Computed values

Nb3WMo4 (#123) was studied in PET-OMat-S (machine-learned potential), where its shear modulus (Hill average) equals 77.11 GPa, its Young's modulus (Hill average) equals 207.8 GPa, its elastic constant C11 equals 378.3 GPa, its elastic constant C12 equals 153.7 GPa, its elastic constant C13 equals 151.2 GPa and its elastic constant C33 equals 373.8 GPa.
Sc4Rh2NiGa (#166) was studied in PET-OMat-S (machine-learned potential), where its shear modulus (Hill average) equals 36.05 GPa, its Young's modulus (Hill average) equals 97.60 GPa, its elastic constant C11 equals 167.3 GPa, its elastic constant C12 equals 89.86 GPa, its elastic constant C13 equals 78.05 GPa and its elastic constant C33 equals 174.2 GPa.
Ga5SbAs2Se3 (#25) was studied in DFT-PBEsol, where its shear modulus (Hill average) equals 24.02 GPa, its Young's modulus (Hill average) equals 61.01 GPa, its highest zone-centre vibration of the computed cell equals 269.9 cm⁻¹, its energy of mixing from Ga5As3Se3 and Ga5Sb3Se3 in the Pmm2 structure equals 8.276 meV/atom, its Poisson's ratio (Hill average) equals 0.270 and its longitudinal speed of sound in a polycrystal equals 3.825 km/s.
Within PET-OMat-S (machine-learned potential), ordered Hf0.5Zr0.5Ir3Ge4 (#8) is found to have a shear modulus (Hill average) of 47.66 GPa, a Young's modulus (Hill average) of 128.5 GPa, a highest zone-centre vibration of the computed cell of 277.7 cm⁻¹, an energy of mixing from ZrIr3Ge4 and HfIr3Ge4 in the Pm structure of -0.049 meV/atom, a Poisson's ratio (Hill average) of 0.348 and a longitudinal speed of sound in a polycrystal of 4.095 km/s.